First-principles data

Formula	Symmetry	Case	Theory	Result	measured
Li2PtO3	C2/m	temperature: 300	Boltzmann equation in PET-MAD (on a structure that the potential relaxed and DFT didn't)	free path beyond which half of the heat is carried at 300 K by the Boltzmann equation in a learned potential 13.4 nm	-
Li2VO2N	Cmc21	-	r²SCAN+rVV10	net moment 0.00 μB/atom	-
Pb(HCO$_2$)$_2$ (lead(II) formate)	Imm2	-	DFT (r2SCAN)	density 4.51 g/cm³; energy above competing phases 185 meV/atom; cohesive energy 4.78 eV/atom	-
ScTi$_3$CN$_3$	Pm$\bar{3}$m	-	DFT (r2SCAN)	phonon-limited resistivity at 300 K 16.2 μΩ cm	-
3R-silver chromium dioxide	-	-	r²SCAN+U+rVV10	calculated band gap 1.93 eV	band gap = 1.68 eV
In$_3$AsS$_3$	Amm2	-	DFT (r2SCAN)	density-of-states mass of the electrons 0.14 mₑ; electron mass in the lightest direction 0.13 mₑ; electron mass in the heaviest direction 0.17 mₑ; electrons' distance to the next band at their edge 0.81 eV; density-of-states mass of the holes 6.00 mₑ; hole mass in the lightest direction 0.55 mₑ	-
Li$_{14}$P$_2$O$_3$N$_6$	P$\bar{3}$	-	r²SCAN+rVV10	net moment 0.00 μB/atom	-
NaMnAs	P4/nmm	-	r²SCAN+rVV10	density 4.20 g/cm³; energy above competing phases -169 meV/atom; cohesive energy 3.22 eV/atom	density = 4.09 g/cm³ (Cu2Sb type, measured density)
ReBe$_5$	F$\bar{4}$3m	-	DFT (r2SCAN)	density 7.11 g/cm³; cohesive energy 4.45 eV/atom; states at Fermi level 0.345 per eV per atom	-
Rb$_3$TlF$_6$	I4/mmm	-	hybrid DFT (HSE06)	calculated least direct gap 5.87 eV	-
FrLaO$_2$	P6$_3$/mmc	-	HSE06 with spin-orbit coupling	excess of the least direct gap over the band gap by HSE06 with spin-orbit coupling 0.00 eV; narrowing of HSE06's band gap by spin-orbit coupling 0.10 eV	-
CsK$_2$Au$_2$	I4/mmm	-	DFT (PBEsol)	density 5.38 g/cm³; states at Fermi level 0.34 per eV per atom	-
Ba$_2$NI	R$\bar{3}$m	-	r²SCAN+rVV10	net moment 0.00 μB/atom	-
KBi$_3$O$_4$Cl$_2$	Amm2	-	hybrid DFT (HSE06)	calculated band gap 3.57 eV	-
PrInSn$_2$	P4/mmm	-	PBEsol, at 300 K with vibrations	volume at 300 K with vibrations by PBEsol 26.32 Å³ per atom	-
NiCuAl3	P3m1	-	DFT (r2SCAN)	net moment 0.00 μB/atom	-